## polar orthorhombic (Pca21) ZrO2 with Sr on 6.25% of the cation sites and Mo on 6.25% of the cation sites, stress-free, one quasi-random Zr28Sr2Mo2O64 cell, uniform polarization reversal through the tetragonal structure
r2SCAN+rVV10 results
remark: this method missed its lab check; the path passes a structure below both polar states; probably an upper bound; real films switch at far lower fields
E_c (intrinsic, max. path slope, forward): 8.9 MV/cm
intrinsic coercive field for backward switching, from the steepest slope of the energy path: 9.6 MV/cm